First-principles data

crystal & symmetry & system & functional & remark & result \\
\hline
SiO$_{2}$ on polar Al$_{0.25}$Ga$_{0.75}$N surfaces & - & N atom (bonded to 1 Al at 1.81 Å and 3 Ga at 1.92 to 2.02 Å; 2.0 Å from the defect's centre; 1.5 Å into the Al0.25Ga0.75N from the interface at the metal face (0001) of Al0.25Ga0.75N) at a Ga dangling bond (backed by three N) (charge 0; spin moment 1 μB; 0.5 Å into the Al0.25Ga0.75N from the interface at the metal face (0001) of Al0.25Ga0.75N) in a stack & r2SCAN ΔSCF on HSE06 geometries & atoms' shifts narrowly missed their lab check; one small model of the interface; the mean of any spin-split line & core-level N 1s binding-energy shift (relative to the same atom without the defect) -0.15 eV \\
wurtzite (B4) ZnO with a bare (10$\bar{1}$0) surface & - & N atom (in C2H6N; bonded to 2 C, and to 2 Zn of the surface) of the adsorbed product of the step SiH(NMe2)3 → SiH(NMe2)2* + NMe2*, areal coverage of 0.75 per square nanometer & PBEsol ΔSCF on r2SCAN+rVV10 geometries & not checked against measurements; the product may have lower forms & core-level N 1s binding-energy shift (relative to N bonded to 2 C and Si in gaseous SiH(NMe2)3) -0.78 eV \\
SiO$_{2}$-covered Si$_{3}$N$_{4}$ & - & N atom (bonded to 2 Si at 1.69 to 1.75 Å and 1 Al at 1.76 Å; bonded to the added Al; 3.0 Å into the amorphous Si3N4 from the interface) at a Si dangling bond (backed by three N) with Al in place of the Si (charge 0; 1.8 Å into the amorphous Si3N4 from the interface) in a stack & HSE06 ΔSCF & atoms' shifts narrowly missed their lab check; one small model of the interface & core-level N 1s binding-energy shift (relative to the mean line inside the amorphous Si3N4 without the defect) -0.45 eV \\
hydroxylated monoclinic ZrO$_{2}$($\bar{1}$11) surface (4.5 bridging OH/nm²) & - & N atom (in C12H29N3Ta; bonded to C and Ta, and to Zr of the surface) of the adsorbed product of the step O-H* + Ta(NtBu)(NEt2)3 → O-Ta(NtBu)(NEt2)2* + HNEt2, areal coverage of 0.75 per square nanometer & r2SCAN ΔSCF on r2SCAN+rVV10 geometries & not checked against measurements; the product may have lower forms & core-level N 1s binding-energy shift (relative to N bonded to C and Ta in gaseous Ta(NtBu)(NEt2)3) -0.63 eV; initial-state part of the N 1s shift (relative to N bonded to C and Ta in gaseous Ta(NtBu)(NEt2)3) 0.48 eV; final-state (screening) part of the N 1s shift (relative to N bonded to C and Ta in gaseous Ta(NtBu)(NEt2)3) -1.11 eV \\
TaN–monoclinic HfO$_{2}$–TaN junction with all three layers (001)-oriented & - & N atom (bonded to 3 Ta at 2.06 to 2.68 Å and 2 Hf at 2.10 to 2.15 Å; 0.8 Å from the defect's centre; 1.5 Å into the monoclinic HfO2(001) from the electrode's outer plane) at an O vacancy (1.9 Å into the monoclinic HfO2(001) from the electrode's outer plane) in a stack & PBEsol ΔSCF on r2SCAN geometries & atoms' shifts narrowly missed their lab check; one small model of the interface; the stack has a lower, rebuilt form; atoms move off their sites & core-level N 1s binding-energy shift (relative to the same atom without the defect) -0.88 eV; initial-state part of the N 1s shift (relative to the same atom without the defect) -0.86 eV; final-state (screening) part of the N 1s shift (relative to the same atom without the defect) -0.02 eV \\
wurtzite AlN & P63mc & Ge on Al's site next to Si on Al's site, charge 0, atom: N with 3 Al at 1.87 to 1.88 Å and 1 Ge at 2.02 Å, 2.0 Å from the defect & HSE06 ΔSCF on r2SCAN geometries & such values missed their lab check & core-level N 1s binding-energy shift (relative to the perfect crystal) -0.14 eV \\
fully strained Al$_{0.25}$Ga$_{0.75}$N on (0001) GaN & - & N atom (bonded to 3 Ga at 1.87 to 2.00 Å and 1 Al at 1.94 Å; 3.2 Å from the defect's centre; 1.0 Å into the Al0.25Ga0.75N from the interface at the Ga face (0001) of GaN) at an N vacancy (charge +3; 1.6 Å into the GaN from the interface at the Ga face (0001) of GaN) in a stack & PBEsol ΔSCF on HSE06 geometries & atoms' shifts narrowly missed their lab check; one small model of the interface; the alloy is an ordered stand-in; includes this model's interface dipole & core-level N 1s binding-energy shift (relative to the mean line inside the GaN without the defect) 1.22 eV; initial-state part of the N 1s shift (relative to the mean line inside the GaN without the defect) 1.23 eV; final-state (screening) part of the N 1s shift (relative to the mean line inside the GaN without the defect) -0.01 eV \\
clean GaN(10$\bar{1}$0) surface & - & N atom (bonded to 2 C and Si, and to Ga of the surface) of intact adsorbed SiMe3(NMe2), areal coverage of 1.01 per square nanometer & r2SCAN ΔSCF on r2SCAN+rVV10 geometries & not checked against measurements; at best metastable, as a reacted form is lower & core-level N 1s binding-energy shift (relative to N bonded to 2 C and Si in gaseous SiMe3(NMe2)) 1.01 eV; initial-state part of the N 1s shift (relative to N bonded to 2 C and Si in gaseous SiMe3(NMe2)) 2.78 eV; final-state (screening) part of the N 1s shift (relative to N bonded to 2 C and Si in gaseous SiMe3(NMe2)) -1.77 eV \\